DFT results

* one Cl atom on free-standing graphene with a divacancy whose 4 rim atoms each carry one H: r2SCAN+rVV10 (remark: r2SCAN+rVV10 missed the one such barrier measured) E_TS for permeation (relative to the free atom) 2.55 eV, energy of the penetration transition state referenced to ½ Cl2 3.84 eV, E_TS for crossing the sheet vs an adatom on the pristine sheet 3.43 eV